Compound	Space group	Case	Theory	Result
BaNaO$_6$ReTa	P4/nmm, tetragonal	(110) face	r2SCAN	surface energy γ 1.32 J/m^2
Au$_2$Co$_2$Se$_5$	Pm, monoclinic	-	r2SCAN+rVV10	volume per atom 18.7 A^3/atom